Computed values

compound & method & remark & minimum Re-Re internuclear distance [Å] \\
\hline
the (20-25)[1-210] symmetric tilt grain boundary in hcp Re & r2SCAN & a lower structure may exist & 2.49 \\